Computed values

crystal  space group  system  method  remark  lattice thermal conductivity at 200 K [W/(m K)]  lattice thermal conductivity at 400 K [W/(m K)]  lattice thermal conductivity at 600 K [W/(m K)]
wurtzite AlN  P63mc  interstitial Si, charge +4, no free-carrier scattering, 1e20 defects/cm³, averaged over directions  HSE06 (partly with r2SCAN force constants) + T-matrix and Boltzmann transport  the same calculation in r2SCAN missed its lab check on dopants that give free carriers; the defect's scattering is probably a little low; rough, as an atom is too loosely held to be harmonic  139  86.4  65.7
4H-SiC  #186  substitutional Pd impurity at the C site (Pd_C), 4H polytype, hexagonal (h) C site, charge +2, no free-carrier scattering, 1e20 defects/cm³, averaged over directions  HSE06 (partly with r2SCAN force constants) + T-matrix and Boltzmann transport  the same calculation in r2SCAN missed its lab check on dopants that give free carriers; the defect's scattering is probably a little low; from a small supercell, whose images affect the defect strongly  212  137  100
C  #227  Y on a lattice site (Y_C), charge -1, no free-carrier scattering, 1e20 defects/cm³  PBEsol (partly with r2SCAN force constants) + T-matrix and Boltzmann transport  the same calculation in r2SCAN missed its lab check on dopants that give free carriers; from a small supercell, whose images affect the defect strongly  434  379  352